Calculated properties

Calculations on Ge7C (space group P3m1) with GFN1-xTB (tight binding) yield an atomic volume of 21 Å³/atom.

Calculations on orthorhombic GeSi2O6 (space group C222) with r2SCAN+D3(BJ) yield an atomic volume of 14 Å³/atom.